Computed values

Ga4InAs5 (I-4m2, #119) by HISS+SOC => calculated minimum direct band gap 1.241 eV; vs expt.: Ga0.8In0.2As (alloy, F-43m): band gap = 1.13 eV (film, 300 K, direct, epitaxial single crystal on (100) GaAs, n = 1e17 to 1e18 cm-3, electroreflectance)